Calculated properties

Compound  Space group  System  Method  Remark  Result
ZrHf₂Nb₂N₅  R3m  fixed ZrTi₂Nb₂N₅ cell  r2SCAN+rVV10  -  calculated E_gap 0.0 eV
Nb (columbium)  -  -  r²SCAN  -  D(E) averaged from about 0.2 eV below to about 0.2 eV above EF 1.454 states/eV per atom; avg. Fermi velocity vF 5.852 10⁵ m/s
Sr₂InTaO₆  C2/m  -  r²SCAN  -  shortest distance between indium and a neighbouring atom 2.150 Å
GdY  R3̄m  -  WC  not the ground state  D(E) averaged from about 0.2 eV below to about 0.2 eV above EF 1.833 states/eV per atom; avg. Fermi velocity vF 2.502 10⁵ m/s; spin polarization P close to the Fermi level -20.62 %; maximum local spin moment 7.092 Bohr magnetons
MgHgZnS3  P3m1  -2.4% biaxial strain in the (0001) plane, other dimensions held  PBEsol  without LO-TO splitting  maximum zone-center phonon frequency (no LO-TO splitting) 391 cm^-1
Ga5Al3N8  Cm  +1.5% uniaxial strain along [001]  GLLB-SC  -  effective mass of electrons 0.24 m₀
WMoS₄  -  2D slab, uniaxial ε = -2% along the shortest lattice translation  AM05  -  conduction band minimum below the vacuum level 3.9 eV
SnHfO₄  Cmmm  -  GW (G0W0@PBE)  -  calculated smallest valence-to-conduction band gap at the same k-point 4.027 eV
PtNi₂IrGe₂Si₂  Pm  -  PBEsol  -  D(E) averaged from about 0.2 eV below to about 0.2 eV above EF 0.261 states/eV per atom
GeSb2S4  -  sheet, +2.4% uniaxial strain in its plane, at right angles to a shortest lattice vector, other dimensions held  r2SCAN+rVV10  doubtful: so small a gap may close between the k-points  calculated E_gap 0.1 eV
LaNi₂As₂  P4/nmm  -  PBE  -  net magnetic moment μ 0.0 μB per atom
SnPbSi₂O₈  Pmmm  -  PBEsol  -  harmonic mean of the directional hole effective masses 1.450 m₀